With DFT (r2SCAN), we obtain for Ba3SeO6 (No. 148) a bulk modulus of 106 GPa.
Calculations on Hf2Se3 (No. 9) with DFT-PBEsol yield a resistivity at 300 K of a square wire 8 nm wide of 82.9 μΩ cm.
With DFT (r2SCAN), we obtain for the (11-21) CaCu5-type YCo5 surface a surface energy of 2.03 J/m².
With DFT (r2SCAN), we obtain for Ba3Fe2O6 (No. 139) a density of 6.02 g/cm³, an energy above competing phases of -16 meV/atom and a cohesive energy of 5.37 eV/atom.
Calculations on TbCrGeO5 (No. 55) with r2SCAN+U (remark: 4f levels left out) yield a computed band gap of 3.43 eV.
Calculations on the (21-1) surface of Lu2UO6 (P2/c) with DFT (r2SCAN) yield a surface energy of 0.91 J/m².
With hybrid DFT (HSE06), we obtain for Ba3Nb4O12 (No. 229) a largest atomic moment of 0.08 μB and a magnetisation of 0.03 T.
Calculations on MgIr2 (P63/mmc) with G0W0 from r2SCAN yield a lifetime of electrons at 2 eV by G0W0 of 6.4 fs, an inelastic mean free path of electrons at 2 eV by G0W0 of 2.5 nm, an inelastic mean free path of electrons at 5 eV by G0W0 of 1.3 nm, a lifetime of holes at 2 eV by G0W0 of 3.2 fs and an inelastic mean free path of holes at 2 eV by G0W0 of 1.5 nm.